Computed values

hexagonal Nb5Ge3 (r2SCAN-relaxed structure) was studied in PBEsol, where its areal ballistic conductance for transport normal to the (0001) plane equals 0.319 ×10¹⁵ S/m², its areal ballistic conductance for transport normal to the (10-10) plane equals 0.236 ×10¹⁵ S/m², its areal ballistic conductance for transport normal to the (11-20) plane equals 0.236 ×10¹⁵ S/m² and its areal ballistic conductance for transport normal to the (10-11) plane equals 0.305 ×10¹⁵ S/m².
Ga (space group Cmce, no. 64) (r2SCAN cell and atomic positions, with b > c > a) was studied in r²SCAN, where its areal ballistic conductance for transport normal to the (111) plane equals 0.451 ×10¹⁵ S/m².
LiSrGe2 (space group Pnma, no. 62) (geometry optimized at the r²SCAN level, axis convention b < a < c) was studied in r²SCAN + spin-orbit coupling, where its areal ballistic conductance for transport normal to the (111) plane equals 0.271 ×10¹⁵ S/m².
Within r²SCAN + spin-orbit coupling, Pd5InSe (space group P4/mmm, no. 123) (r2SCAN-relaxed structure) is found to have an areal ballistic conductance for transport normal to the (001) plane of 0.373 ×10¹⁵ S/m², an areal ballistic conductance for transport normal to the (100) plane of 0.354 ×10¹⁵ S/m², an areal ballistic conductance for transport normal to the (110) plane of 0.398 ×10¹⁵ S/m², an areal ballistic conductance for transport normal to the (101) plane of 0.386 ×10¹⁵ S/m² and an areal ballistic conductance for transport normal to the (111) plane of 0.400 ×10¹⁵ S/m².
Au2InGa2 (space group P6_3/mmc, no. 194) was studied in TASK (remark: not checked against measurements), where its areal ballistic conductance for transport normal to the (0001) plane equals 0.473 ×10¹⁵ S/m², its areal ballistic conductance for transport normal to the (10-10) plane equals 0.673 ×10¹⁵ S/m², its areal ballistic conductance for transport normal to the (11-20) plane equals 0.685 ×10¹⁵ S/m², its areal ballistic conductance for transport normal to the (10-11) plane equals 0.661 ×10¹⁵ S/m² and its average Sharvin conductance per unit area over all plane orientations equals 0.605 ×10¹⁵ S/m².
LuNiGa2 (space group Cmcm, no. 63) (r2SCAN cell and atomic positions, with b > c > a) was studied in LAK, where its areal ballistic conductance for transport normal to the (001) plane equals 0.365 ×10¹⁵ S/m², its areal ballistic conductance for transport normal to the (100) plane equals 0.557 ×10¹⁵ S/m², its areal ballistic conductance for transport normal to the (010) plane equals 0.373 ×10¹⁵ S/m², its areal ballistic conductance for transport normal to the (110) plane equals 0.539 ×10¹⁵ S/m², its areal ballistic conductance for transport normal to the (101) plane equals 0.523 ×10¹⁵ S/m² and its areal ballistic conductance for transport normal to the (011) plane equals 0.411 ×10¹⁵ S/m².
ScGe2 (space group Cmcm, no. 63) was studied in HSE06 (remark: not checked against measurements), where its areal ballistic conductance for transport normal to the (111) plane equals 0.626 ×10¹⁵ S/m² and its average Sharvin conductance per unit area over all plane orientations equals 0.585 ×10¹⁵ S/m².
Within HSE06, Cs (space group P63/mmc) (r2SCAN structure) is found to have an areal ballistic conductance for transport normal to the (0001) plane of 0.237 ×10¹⁵ S/m², an areal ballistic conductance for transport normal to the (10-10) plane of 0.231 ×10¹⁵ S/m², an areal ballistic conductance for transport normal to the (11-20) plane of 0.238 ×10¹⁵ S/m² and an areal ballistic conductance for transport normal to the (10-11) plane of 0.230 ×10¹⁵ S/m².